{"formula": "Cu2ZnO4", "sg": "I41/a", "xc": "r2SCAN meta-GGA", "elastic stiffness C16 [GPa]": -2.7}
{"formula": "C12H12CuN2O6", "sg": "Cc", "xc": "r2SCAN+rVV10", "elastic stiffness C11 [GPa]": 29.1, "elastic stiffness C12 [GPa]": 26.9, "elastic stiffness C13 [GPa]": 26.7, "elastic stiffness C22 [GPa]": 78.1, "elastic stiffness C23 [GPa]": 49.3, "elastic stiffness C33 [GPa]": 47.1}